compound	symmetry	theory	average of the 6 shortest interatomic distances from the Se site [Å]
InSbSe₄	C2/m	PBEsol	3.009
KNaYScSe₄	P2/m	r2SCAN	2.992
PbCdSn₂Se₄	C2/m	r2SCAN	3.002
Ba₂CaPbSe₄	P2/m	r2SCAN	3.182
Pb₂CdSn₃Se₆	C2/m	PBEsol	2.982
Li₂BiSbSe₄	P2/m	r2SCAN	2.876
AuInSe4	C2/m	PBEsol	2.942